Relaxed structures from a DFT study of Be in place of Ga at the 180° domain wall on (21-30) in wurtzite GaN

They can include metastable forms and reference structures, such as a clean host or a free molecule. Learned potentials proposed many of the starting structures, and made any amorphous part.

The defect with the wall at one place (BeGa107N108, charge -1), relaxed in r2SCAN+rVV10:
216
Lattice="10.3488 0 0 0 8.4054 0 -0.0001 2.9988 28.1843" pbc="T T T"
N 2.784 0.244 0.388
N 7.96 0.243 0.385
Ga 4.76 0.26 0.388
Ga 9.936 0.26 0.383
N 0.195 2.032 0.739
Ga 2.172 2.014 0.736
N 5.371 2.032 0.741
Ga 7.348 2.013 0.735
N 2.779 5.656 1.439
Ga 4.76 5.661 1.444
N 7.954 5.656 1.437
Ga 9.935 5.661 1.442
Ga 2.151 7.444 1.742
Ga 7.326 7.443 1.74
N 0.21 7.453 1.757
N 5.385 7.453 1.759
Ga 4.737 2.649 2.445
Ga 9.911 2.649 2.444
N 7.968 2.65 2.454
N 2.793 2.65 2.455
N 0.206 4.443 2.802
Ga 2.151 4.448 2.79
N 5.381 4.443 2.803
Ga 7.326 4.448 2.789
N 2.788 8.051 3.489
Ga 4.736 8.055 3.493
N 7.962 8.051 3.488
Ga 9.91 8.055 3.492
N 0.201 1.449 3.841
Ga 2.151 1.445 3.839
N 5.375 1.449 3.841
Ga 7.325 1.445 3.839
N 2.788 5.046 4.532
Ga 4.736 5.046 4.536
N 7.962 5.046 4.531
Ga 9.911 5.046 4.535
N 0.201 6.849 4.877
Ga 2.152 6.849 4.875
N 5.375 6.849 4.877
Ga 7.327 6.849 4.875
N 2.788 2.046 5.575
Ga 4.739 2.045 5.577
N 7.963 2.046 5.575
Ga 9.914 2.045 5.578
N 0.201 3.849 5.921
Ga 2.149 3.848 5.917
N 5.375 3.849 5.92
Ga 7.323 3.848 5.917
N 2.788 7.445 6.611
Ga 4.738 7.45 6.613
N 7.963 7.445 6.611
Ga 9.912 7.45 6.614
N 0.2 0.844 6.964
Ga 2.148 0.84 6.959
N 5.375 0.844 6.963
Ga 7.323 0.84 6.959
N 2.793 4.452 7.649
N 7.968 4.452 7.649
Ga 4.738 4.447 7.663
Ga 9.912 4.447 7.664
N 0.205 6.245 8
Ga 2.149 6.246 8.008
N 5.38 6.245 7.998
Ga 7.324 6.246 8.009
N 2.797 1.442 8.692
N 7.972 1.442 8.693
Ga 4.738 1.451 8.71
Ga 9.912 1.452 8.711
N 0.191 3.239 9.016
Ga 2.171 3.234 9.009
N 5.366 3.238 9.013
Ga 7.347 3.234 9.008
N 2.783 6.863 9.712
Ga 4.759 6.881 9.716
N 7.958 6.861 9.713
Ga 9.936 6.88 9.721
Ga 2.172 8.635 10.064
Ga 7.348 8.634 10.064
N 0.196 8.652 10.066
N 5.372 8.651 10.063
N 2.239 3.844 10.847
N 7.413 3.844 10.847
Ga 0.263 3.862 10.867
Ga 5.437 3.861 10.862
Ga 2.848 5.615 11.211
N 4.826 5.633 11.199
Ga 8.025 5.614 11.213
N 10.001 5.634 11.208
Ga 0.263 9.262 11.922
N 2.243 9.257 11.897
Ga 5.437 9.261 11.918
N 7.417 9.256 11.898
Ga 2.869 2.639 12.217
N 4.809 2.647 12.216
Ga 8.045 2.638 12.218
N 9.985 2.648 12.222
Ga 0.281 6.248 12.935
Ga 5.457 6.249 12.919
N 2.225 6.251 12.914
N 7.4 6.251 12.916
Ga 2.865 8.048 13.264
N 4.81 8.043 13.261
Ga 8.043 8.049 13.266
N 9.986 8.046 13.268
N 2.228 3.246 13.946
N 7.402 3.246 13.947
Ga 5.455 3.25 13.965
Ga 0.279 3.252 13.977
Ga 2.861 5.045 14.316
N 4.813 5.048 14.297
Ga 8.043 5.044 14.319
N 9.99 5.049 14.318
N 2.226 8.649 14.989
Ga 5.452 8.648 15.007
N 7.399 8.649 14.992
Ga 0.276 8.653 15.021
Ga 2.857 2.047 15.349
N 4.811 2.044 15.334
Ga 8.039 2.048 15.35
N 9.988 2.053 15.351
N 2.219 5.647 16.029
Ga 5.447 5.638 16.049
N 7.398 5.638 16.04
Ga 0.266 5.628 16.099
Ga 2.856 7.443 16.385
N 4.809 7.444 16.375
Ga 8.035 7.442 16.387
N 9.979 7.444 16.375
N 2.218 2.64 17.069
Ga 0.264 2.678 17.116
Ga 5.445 2.653 17.079
N 7.398 2.651 17.073
N 4.78 4.443 17.417
Ga 8.085 4.45 17.448
Ga 2.809 4.454 17.456
N 10.02 4.473 17.523
Ga 0.263 7.999 18.137
N 2.217 8.045 18.105
Ga 5.443 8.038 18.12
N 7.394 8.037 18.115
Ga 2.851 9.841 18.454
N 4.807 9.844 18.451
Ga 8.035 9.84 18.455
N 9.979 9.822 18.452
Be 0.274 5.042 19.145
N 2.098 5.044 19.145
Ga 5.434 5.045 19.145
N 7.368 5.045 19.144
N 10.02 6.729 19.468
Ga 2.808 6.803 19.482
N 4.778 6.838 19.49
Ga 8.085 6.813 19.483
N 2.216 10.447 20.182
Ga 0.262 10.495 20.163
Ga 5.444 10.461 20.181
N 7.395 10.46 20.183
N 10.02 3.913 20.438
N 4.779 3.846 20.524
Ga 2.81 3.868 20.492
Ga 8.086 3.861 20.498
Ga 0.263 7.418 21.17
N 2.217 7.448 21.224
Ga 5.445 7.444 21.204
N 7.397 7.444 21.21
Ga 8.04 9.246 21.549
N 9.987 9.244 21.547
Ga 2.854 9.245 21.552
N 4.809 9.246 21.566
Ga 5.447 4.442 22.239
N 7.398 4.444 22.246
Ga 0.266 4.453 22.188
N 2.219 4.448 22.26
Ga 2.857 6.245 22.593
N 4.811 6.245 22.606
Ga 8.037 6.245 22.591
N 9.981 6.249 22.604
Ga 0.272 9.846 23.273
N 2.225 9.848 23.301
Ga 5.449 9.847 23.291
N 7.4 9.847 23.298
Ga 2.862 3.247 23.622
N 4.813 3.245 23.643
Ga 8.044 3.247 23.618
N 9.99 3.25 23.621
Ga 0.278 6.847 24.317
N 2.228 6.845 24.342
Ga 5.452 6.847 24.326
N 7.4 6.844 24.339
Ga 2.867 8.644 24.67
N 4.815 8.646 24.69
Ga 8.044 8.643 24.668
N 9.991 8.648 24.684
Ga 0.278 3.844 25.353
N 2.224 3.85 25.372
Ga 5.455 3.844 25.37
N 7.399 3.849 25.369
Ga 2.869 5.642 25.719
N 4.812 5.641 25.725
Ga 8.046 5.643 25.717
N 9.988 5.641 25.72
N 2.222 9.247 26.419
N 7.397 9.246 26.417
Ga 0.282 9.256 26.415
Ga 5.457 9.255 26.42
Ga 2.848 11.038 26.717
N 4.83 11.042 26.738
Ga 8.025 11.038 26.714
N 10.005 11.045 26.73
Ga 0.263 6.278 27.424
N 2.239 6.26 27.438
Ga 5.437 6.279 27.427
N 7.414 6.26 27.436
Ga 2.85 8.033 27.774
N 4.826 8.049 27.79
Ga 8.025 8.033 27.772
N 10.001 8.05 27.787

The defect with the wall at one place (BeGa107N108, charge -1), relaxed in r2SCAN+rVV10:
216
Lattice="10.3488 0 0 0 8.4054 0 -0.0001 2.9988 28.1843" pbc="T T T"
N 2.775 0.243 0.398
N 7.949 0.244 0.398
Ga 4.751 0.26 0.414
Ga 9.925 0.261 0.419
N 0.187 2.034 0.759
Ga 2.163 2.013 0.765
N 5.362 2.033 0.751
Ga 7.34 2.015 0.762
N 2.771 5.655 1.449
N 7.945 5.656 1.448
Ga 4.751 5.66 1.469
Ga 9.925 5.661 1.474
Ga 2.143 7.443 1.769
Ga 7.319 7.444 1.768
N 0.203 7.453 1.773
N 5.379 7.451 1.767
N 2.787 2.65 2.468
Ga 4.731 2.648 2.47
Ga 9.907 2.648 2.487
N 7.963 2.65 2.465
N 0.202 4.446 2.819
Ga 2.145 4.449 2.817
N 5.377 4.442 2.812
Ga 7.323 4.448 2.815
N 2.786 8.051 3.498
Ga 4.733 8.054 3.516
N 7.96 8.051 3.497
Ga 9.909 8.057 3.528
N 5.374 1.447 3.849
N 0.198 1.448 3.87
Ga 2.145 1.443 3.87
Ga 7.326 1.444 3.867
N 2.788 5.048 4.543
N 7.962 5.048 4.541
Ga 4.736 5.047 4.558
Ga 9.911 5.052 4.572
N 5.377 6.849 4.885
N 0.2 6.857 4.902
Ga 2.148 6.853 4.901
Ga 7.331 6.852 4.9
N 2.789 2.038 5.591
Ga 4.741 2.037 5.599
N 7.969 2.046 5.58
Ga 9.921 2.027 5.649
N 0.208 3.843 5.926
Ga 2.152 3.842 5.937
N 5.378 3.843 5.926
Ga 7.332 3.843 5.936
N 7.97 7.445 6.619
N 2.79 7.457 6.624
Ga 4.742 7.458 6.63
Ga 9.924 7.482 6.666
Ga 2.101 0.849 6.998
N 5.407 0.843 6.967
Ga 7.378 0.854 7.007
N 0.167 0.872 7.072
N 2.793 4.436 7.666
Ga 4.744 4.438 7.67
N 7.97 4.445 7.656
Ga 9.925 4.398 7.687
N 0.208 6.221 8.002
Ga 2.152 6.239 8.005
N 5.38 6.244 8.001
Ga 7.336 6.24 8.004
N 2.819 1.444 8.694
Ga 4.752 1.444 8.694
N 8.089 1.444 8.694
Be 9.914 1.441 8.694
N 0.168 3.129 9.017
Ga 2.102 3.213 9.032
N 5.409 3.238 9.039
Ga 7.379 3.203 9.031
N 7.971 6.847 9.731
N 2.792 6.86 9.732
Ga 4.744 6.86 9.73
Ga 9.926 6.894 9.712
N 0.167 8.717 9.988
Ga 2.102 8.665 10.047
Ga 7.378 8.672 10.041
N 5.408 8.65 10.073
Ga 9.924 3.817 10.718
N 2.79 3.844 10.759
Ga 4.742 3.843 10.753
N 7.97 3.848 10.773
N 0.201 5.643 11.095
Ga 2.147 5.645 11.098
N 5.379 5.646 11.115
Ga 7.334 5.645 11.1
Ga 9.922 9.258 11.737
N 2.789 9.249 11.794
Ga 4.741 9.247 11.787
N 7.969 9.253 11.808
Ga 2.151 2.645 12.139
Ga 7.33 2.644 12.141
N 0.206 2.648 12.152
N 5.377 2.644 12.154
N 2.788 6.247 12.846
Ga 4.739 6.247 12.838
N 7.963 6.248 12.848
Ga 9.916 6.245 12.821
N 5.375 8.05 13.191
N 0.197 8.055 13.168
Ga 2.144 8.051 13.166
Ga 7.326 8.052 13.169
N 2.788 3.243 13.887
Ga 4.736 3.246 13.874
N 7.961 3.244 13.889
Ga 9.911 3.246 13.865
N 0.197 5.048 14.232
Ga 2.144 5.043 14.216
N 5.373 5.046 14.238
Ga 7.322 5.043 14.218
Ga 4.733 8.648 14.917
Ga 9.91 8.649 14.9
N 2.789 8.654 14.916
N 7.965 8.654 14.92
N 0.201 2.041 15.268
Ga 2.143 2.042 15.265
N 5.376 2.04 15.272
Ga 7.32 2.042 15.266
N 2.791 5.645 15.965
N 7.966 5.646 15.967
Ga 4.731 5.654 15.968
Ga 9.906 5.655 15.962
N 0.183 7.444 16.277
Ga 2.163 7.437 16.261
N 5.359 7.442 16.285
Ga 7.34 7.438 16.264
N 2.774 2.659 16.984
Ga 4.751 2.678 16.975
N 7.949 2.659 16.985
Ga 9.926 2.677 16.971
N 0.188 4.449 17.334
Ga 2.163 4.432 17.32
N 5.362 4.449 17.337
Ga 7.339 4.432 17.321
N 2.229 8.046 18.117
N 7.404 8.047 18.119
Ga 0.252 8.063 18.115
Ga 5.428 8.063 18.12
Ga 2.84 9.816 18.468
N 4.817 9.835 18.473
Ga 8.016 9.817 18.468
N 9.993 9.836 18.471
Ga 0.254 5.059 19.174
N 2.235 5.053 19.169
Ga 5.429 5.059 19.177
N 7.409 5.054 19.171
Ga 2.862 6.841 19.473
Ga 8.038 6.842 19.474
N 4.803 6.851 19.492
N 9.978 6.851 19.489
Ga 0.278 10.452 20.177
N 2.221 10.453 20.187
Ga 5.452 10.452 20.177
N 7.396 10.453 20.187
Ga 2.863 3.846 20.522
N 4.808 3.841 20.535
Ga 8.038 3.846 20.523
N 9.982 3.841 20.535
N 2.227 7.449 21.221
N 7.401 7.449 21.221
Ga 0.278 7.453 21.225
Ga 5.452 7.453 21.226
Ga 2.864 9.248 21.572
Ga 8.038 9.248 21.572
N 4.813 9.252 21.574
N 9.988 9.253 21.574
Ga 0.278 4.444 22.269
N 2.226 4.444 22.264
Ga 5.452 4.444 22.269
N 7.401 4.444 22.265
Ga 2.862 6.247 22.608
N 4.813 6.247 22.61
Ga 8.037 6.247 22.608
N 9.988 6.248 22.611
Ga 0.275 9.849 23.311
N 2.226 9.849 23.308
Ga 5.449 9.849 23.311
N 7.401 9.849 23.308
Ga 2.865 3.246 23.651
N 4.814 3.247 23.654
Ga 8.04 3.246 23.651
N 9.988 3.247 23.655
Ga 0.276 6.848 24.349
N 2.226 6.843 24.345
Ga 5.451 6.848 24.348
N 7.401 6.843 24.345
Ga 2.865 8.643 24.694
N 4.814 8.647 24.697
Ga 8.04 8.643 24.694
N 9.988 8.648 24.698
Ga 0.276 3.845 25.398
N 2.22 3.849 25.384
Ga 5.45 3.845 25.397
N 7.395 3.85 25.384
Ga 2.864 5.644 25.743
N 4.808 5.643 25.732
Ga 8.04 5.644 25.743
N 9.983 5.643 25.735
N 2.216 9.245 26.427
N 7.391 9.246 26.427
Ga 0.276 9.255 26.446
Ga 5.451 9.255 26.445
Ga 2.841 11.037 26.743
N 4.822 11.042 26.748
Ga 8.017 11.037 26.744
N 9.998 11.043 26.751
N 2.23 6.259 27.448
N 7.405 6.261 27.447
Ga 0.253 6.278 27.456
Ga 5.429 6.279 27.451
Ga 2.84 8.032 27.799
N 4.816 8.049 27.799
Ga 8.016 8.033 27.799
N 9.992 8.05 27.801

The defect with the wall at one place (BeGa107N108, charge -1), relaxed in r2SCAN+rVV10:
216
Lattice="10.3488 0 0 0 8.4054 0 -0.0001 2.9988 28.1843" pbc="T T T"
N 2.779 0.242 0.39
N 7.953 0.242 0.389
Ga 4.755 0.26 0.399
Ga 9.93 0.26 0.399
N 0.19 2.033 0.743
Ga 2.167 2.013 0.746
N 5.365 2.032 0.743
Ga 7.342 2.013 0.746
N 2.773 5.655 1.441
N 7.947 5.655 1.44
Ga 4.753 5.661 1.455
Ga 9.928 5.661 1.455
Ga 2.145 7.443 1.752
Ga 7.32 7.443 1.752
N 0.205 7.453 1.762
N 5.38 7.452 1.761
N 2.788 2.65 2.457
Ga 4.731 2.649 2.455
N 7.962 2.65 2.457
Ga 9.905 2.649 2.456
N 0.201 4.443 2.807
Ga 2.145 4.448 2.8
N 5.376 4.443 2.805
Ga 7.32 4.448 2.8
N 2.782 8.051 3.49
Ga 4.73 8.055 3.503
N 7.957 8.051 3.49
Ga 9.905 8.055 3.505
N 0.195 1.45 3.845
Ga 2.145 1.445 3.85
N 5.37 1.449 3.843
Ga 7.32 1.445 3.849
N 2.782 5.045 4.535
Ga 4.731 5.046 4.546
N 7.957 5.045 4.535
Ga 9.906 5.046 4.55
N 0.195 6.849 4.881
Ga 2.147 6.849 4.885
N 5.37 6.849 4.878
Ga 7.322 6.849 4.885
N 2.783 2.046 5.578
Ga 4.734 2.046 5.587
N 7.957 2.046 5.577
Ga 9.909 2.046 5.591
N 0.195 3.85 5.93
Ga 2.143 3.848 5.929
N 5.37 3.849 5.924
Ga 7.319 3.848 5.929
N 2.783 7.446 6.613
N 7.958 7.445 6.613
Ga 4.732 7.45 6.622
Ga 9.907 7.45 6.626
N 0.195 0.844 6.968
Ga 2.143 0.841 6.971
N 5.37 0.843 6.965
Ga 7.318 0.84 6.969
Ga 4.732 4.446 7.675
Ga 9.91 4.446 7.687
N 2.787 4.451 7.655
N 7.964 4.451 7.655
N 0.201 6.248 8.004
Ga 2.144 6.246 8.017
N 5.376 6.244 7.999
Ga 7.32 6.246 8.017
N 2.791 1.443 8.696
N 7.968 1.441 8.693
Ga 4.73 1.453 8.719
Ga 9.909 1.453 8.727
N 0.182 3.238 9.037
Ga 2.158 3.235 9.024
N 5.364 3.237 9.017
Ga 7.346 3.232 9.021
N 2.781 6.867 9.713
Ga 4.757 6.883 9.722
N 7.955 6.864 9.714
Ga 9.936 6.885 9.735
Ga 2.16 8.638 10.076
Ga 7.348 8.636 10.072
N 0.188 8.659 10.082
N 5.371 8.652 10.066
N 2.237 3.844 10.849
Ga 0.259 3.838 10.924
N 7.41 3.832 10.857
Ga 5.432 3.852 10.873
Ga 2.843 5.611 11.208
N 4.824 5.63 11.196
Ga 8.025 5.604 11.209
N 9.996 5.626 11.196
N 2.242 9.254 11.901
Ga 5.433 9.271 11.919
N 7.416 9.264 11.901
Ga 0.259 9.295 11.955
N 4.78 2.645 12.22
Ga 8.094 2.64 12.235
Ga 2.821 2.649 12.252
N 10.019 2.673 12.325
Ga 0.274 6.201 12.932
N 2.221 6.249 12.907
Ga 5.456 6.241 12.915
N 7.399 6.239 12.916
Ga 8.045 8.039 13.249
Ga 2.862 8.039 13.253
N 4.811 8.038 13.257
N 9.984 8.016 13.256
N 2.106 3.246 13.944
N 7.378 3.245 13.941
Be 0.283 3.247 13.953
Ga 5.447 3.249 13.95
N 10.029 4.93 14.267
Ga 2.817 5.002 14.284
N 4.786 5.041 14.289
Ga 8.094 5.011 14.283
N 2.224 8.645 14.983
Ga 0.271 8.693 14.968
Ga 5.454 8.659 14.986
N 7.404 8.658 14.982
N 10.027 2.111 15.238
N 4.787 2.045 15.323
Ga 2.815 2.067 15.291
Ga 8.091 2.06 15.296
Ga 0.27 5.617 15.969
N 2.224 5.648 16.024
Ga 5.452 5.643 16.004
N 7.404 5.643 16.009
Ga 8.046 7.445 16.349
N 9.992 7.442 16.347
Ga 2.86 7.445 16.353
N 4.815 7.445 16.366
Ga 5.452 2.642 17.039
N 7.404 2.643 17.046
Ga 0.27 2.652 16.989
N 2.224 2.647 17.061
Ga 2.861 4.444 17.393
N 4.815 4.445 17.405
Ga 8.041 4.444 17.39
N 9.986 4.448 17.404
Ga 0.277 8.045 18.072
N 2.228 8.047 18.1
Ga 5.454 8.047 18.089
N 7.403 8.046 18.096
N 4.816 9.848 18.443
Ga 2.862 9.851 18.427
Ga 8.045 9.851 18.423
N 9.993 9.853 18.422
Ga 0.279 5.045 19.118
N 2.23 5.046 19.141
Ga 5.453 5.045 19.127
N 7.402 5.046 19.138
Ga 2.865 6.848 19.475
N 4.816 6.846 19.488
Ga 8.043 6.847 19.473
N 9.992 6.848 19.482
Ga 0.279 10.449 20.15
N 2.23 10.448 20.177
Ga 5.455 10.448 20.166
N 7.406 10.448 20.174
Ga 2.867 3.844 20.514
N 4.817 3.844 20.526
Ga 8.044 3.844 20.512
N 9.992 3.845 20.522
Ga 0.28 7.448 21.206
N 2.231 7.447 21.221
Ga 5.455 7.447 21.211
N 7.405 7.447 21.219
Ga 2.867 9.249 21.556
N 4.818 9.249 21.567
Ga 8.044 9.249 21.554
N 9.994 9.252 21.56
Ga 0.281 4.443 22.247
N 2.231 4.444 22.259
Ga 5.455 4.444 22.251
N 7.406 4.444 22.257
Ga 2.868 6.246 22.599
N 4.818 6.246 22.608
Ga 8.043 6.246 22.598
N 9.993 6.246 22.605
Ga 0.28 9.848 23.291
N 2.231 9.848 23.302
Ga 5.455 9.848 23.296
N 7.406 9.848 23.3
Ga 2.87 3.245 23.636
N 4.819 3.246 23.648
Ga 8.045 3.245 23.635
N 9.993 3.247 23.646
Ga 0.282 6.848 24.332
N 2.231 6.843 24.341
Ga 5.456 6.847 24.334
N 7.406 6.843 24.34
Ga 2.871 8.643 24.679
N 4.819 8.647 24.691
Ga 8.046 8.643 24.678
N 9.994 8.648 24.688
Ga 0.281 3.844 25.381
N 2.226 3.849 25.376
Ga 5.456 3.844 25.382
N 7.4 3.849 25.375
Ga 2.87 5.643 25.729
N 4.814 5.642 25.726
Ga 8.045 5.643 25.728
N 9.988 5.643 25.725
N 2.221 9.245 26.42
N 7.396 9.245 26.419
Ga 0.281 9.255 26.428
Ga 5.456 9.255 26.43
Ga 2.847 11.037 26.728
N 4.828 11.042 26.741
Ga 8.022 11.037 26.727
N 10.003 11.042 26.741
Ga 0.259 6.279 27.437
N 2.236 6.26 27.44
Ga 5.434 6.279 27.437
N 7.411 6.26 27.439
Ga 2.846 8.032 27.784
N 4.822 8.05 27.792
Ga 8.021 8.032 27.783
N 9.997 8.05 27.792

The defect with the wall at one place (BeGa107N108, charge -1), relaxed in r2SCAN+rVV10:
216
Lattice="10.3488 0 0 0 8.4054 0 -0.0001 2.9988 28.1843" pbc="T T T"
N 2.779 0.242 0.39
N 7.954 0.242 0.39
Ga 4.755 0.26 0.399
Ga 9.93 0.26 0.399
N 0.19 2.033 0.743
Ga 2.168 2.013 0.746
N 5.365 2.033 0.743
Ga 7.342 2.013 0.746
N 2.773 5.655 1.441
N 7.947 5.654 1.442
Ga 4.754 5.66 1.456
Ga 9.928 5.661 1.457
Ga 2.145 7.443 1.753
Ga 7.32 7.442 1.754
N 0.205 7.453 1.764
N 5.38 7.452 1.763
N 2.788 2.65 2.457
Ga 4.731 2.649 2.455
N 7.962 2.65 2.457
Ga 9.905 2.649 2.456
N 0.201 4.443 2.81
Ga 2.145 4.448 2.802
N 5.375 4.443 2.808
Ga 7.32 4.448 2.804
N 7.956 8.05 3.493
N 2.782 8.05 3.492
Ga 4.73 8.054 3.506
Ga 9.905 8.055 3.507
N 0.195 1.45 3.844
Ga 2.144 1.445 3.849
N 5.37 1.449 3.843
Ga 7.319 1.444 3.85
N 2.782 5.046 4.537
Ga 4.731 5.047 4.55
N 7.957 5.045 4.539
Ga 9.905 5.047 4.553
Ga 2.146 6.849 4.887
N 5.37 6.849 4.883
Ga 7.321 6.849 4.889
N 0.195 6.85 4.884
N 2.782 2.046 5.576
Ga 4.732 2.045 5.586
N 7.957 2.046 5.577
Ga 9.907 2.046 5.589
N 0.194 3.848 5.934
Ga 2.144 3.848 5.934
N 5.371 3.846 5.928
Ga 7.321 3.847 5.938
N 2.783 7.449 6.617
Ga 4.734 7.448 6.63
N 7.957 7.447 6.619
Ga 9.909 7.449 6.633
N 0.195 0.847 6.967
Ga 2.144 0.845 6.97
N 5.37 0.846 6.964
Ga 7.318 0.845 6.971
N 2.785 4.445 7.659
Ga 4.734 4.446 7.673
N 7.957 4.442 7.665
Ga 9.907 4.448 7.685
Ga 2.143 6.245 8.012
N 5.371 6.247 8.008
Ga 7.32 6.243 8.015
N 0.196 6.251 8.012
N 2.789 1.449 8.694
Ga 4.733 1.444 8.716
N 7.963 1.448 8.694
Ga 9.908 1.446 8.721
N 5.378 3.24 9.049
N 0.201 3.241 9.057
Ga 2.141 3.243 9.06
Ga 7.326 3.241 9.075
N 7.967 6.844 9.741
N 2.795 6.853 9.735
Ga 4.734 6.855 9.763
Ga 9.908 6.86 9.771
Ga 2.157 8.642 10.063
N 5.366 8.641 10.059
Ga 7.346 8.638 10.063
N 0.18 8.651 10.073
N 7.972 3.849 10.769
N 2.771 3.866 10.754
Ga 4.741 3.871 10.771
Ga 9.961 3.856 10.818
N 0.194 5.648 11.102
Ga 2.162 5.638 11.105
N 5.371 5.641 11.104
Ga 7.351 5.617 11.112
N 2.235 9.249 11.889
Ga 0.257 9.301 11.94
Ga 5.43 9.276 11.907
N 7.41 9.255 11.895
N 4.785 2.626 12.246
Ga 2.785 2.632 12.278
Ga 8.079 2.607 12.283
N 10.04 2.667 12.343
N 7.413 6.242 12.945
N 2.242 6.255 12.934
Ga 0.255 6.212 12.973
Ga 5.432 6.25 12.957
Ga 2.864 8.037 13.245
Ga 8.046 8.03 13.244
N 9.981 8.023 13.249
N 4.808 8.045 13.252
Be 0.285 3.245 13.937
Ga 5.445 3.247 13.942
N 7.372 3.247 13.95
N 2.097 3.252 13.95
N 10.023 4.925 14.269
Ga 2.818 5.005 14.277
N 4.781 5.032 14.294
Ga 8.095 5.012 14.277
N 2.224 8.65 14.978
Ga 0.271 8.697 14.964
Ga 5.454 8.665 14.984
N 7.403 8.66 14.979
N 10.025 2.111 15.24
N 4.786 2.047 15.325
Ga 2.816 2.067 15.293
Ga 8.092 2.057 15.304
Ga 0.271 5.615 15.971
N 2.223 5.647 16.023
Ga 5.454 5.642 16.007
N 7.404 5.641 16.009
Ga 2.858 7.446 16.346
Ga 8.045 7.444 16.344
N 9.992 7.442 16.34
N 4.814 7.445 16.361
Ga 5.451 2.642 17.039
N 7.403 2.644 17.048
Ga 0.271 2.652 16.988
N 2.224 2.648 17.06
Ga 2.861 4.446 17.392
N 4.815 4.444 17.405
Ga 8.041 4.445 17.39
N 9.986 4.447 17.402
Ga 0.277 8.044 18.067
N 2.228 8.047 18.095
Ga 5.454 8.046 18.084
N 7.404 8.046 18.093
N 4.816 9.848 18.442
Ga 8.045 9.85 18.422
Ga 2.862 9.851 18.424
N 9.993 9.852 18.42
Ga 0.28 5.044 19.117
N 2.23 5.047 19.14
Ga 5.454 5.045 19.126
N 7.403 5.046 19.137
Ga 2.865 6.848 19.471
N 4.816 6.847 19.484
Ga 8.043 6.848 19.47
N 9.993 6.849 19.478
Ga 0.279 10.448 20.148
N 2.23 10.448 20.175
Ga 5.456 10.447 20.164
N 7.406 10.447 20.172
Ga 2.867 3.844 20.512
N 4.817 3.844 20.524
Ga 8.044 3.844 20.511
N 9.993 3.844 20.52
Ga 0.281 7.448 21.202
N 2.231 7.447 21.217
Ga 5.456 7.447 21.208
N 7.406 7.447 21.216
Ga 2.868 9.249 21.554
N 4.819 9.249 21.566
Ga 8.044 9.249 21.552
N 9.994 9.251 21.558
Ga 0.281 4.443 22.245
Ga 5.456 4.443 22.249
N 2.231 4.444 22.257
N 7.406 4.444 22.256
Ga 2.869 6.246 22.596
N 4.819 6.246 22.605
Ga 8.044 6.246 22.595
N 9.994 6.247 22.602
Ga 0.28 9.848 23.29
N 2.232 9.848 23.3
Ga 5.455 9.848 23.295
N 7.407 9.848 23.299
Ga 2.871 3.245 23.635
N 4.819 3.246 23.646
Ga 8.046 3.245 23.634
N 9.994 3.246 23.644
Ga 0.282 6.848 24.33
N 2.232 6.843 24.338
Ga 5.457 6.847 24.332
N 7.406 6.843 24.338
Ga 2.871 8.643 24.677
N 4.82 8.647 24.69
Ga 8.046 8.643 24.677
N 9.994 8.648 24.687
Ga 0.281 3.844 25.38
N 2.226 3.849 25.375
Ga 5.456 3.844 25.381
N 7.401 3.849 25.375
Ga 2.87 5.643 25.727
N 4.814 5.642 25.725
Ga 8.045 5.643 25.727
N 9.989 5.643 25.724
N 2.222 9.245 26.419
N 7.397 9.245 26.419
Ga 0.281 9.255 26.428
Ga 5.456 9.255 26.43
Ga 2.848 11.037 26.727
N 4.829 11.042 26.741
Ga 8.022 11.036 26.727
N 10.003 11.043 26.741
Ga 0.259 6.279 27.436
N 2.236 6.26 27.439
Ga 5.434 6.279 27.436
N 7.411 6.259 27.439
Ga 2.846 8.032 27.784
N 4.822 8.05 27.793
Ga 8.021 8.032 27.784
N 9.997 8.05 27.793
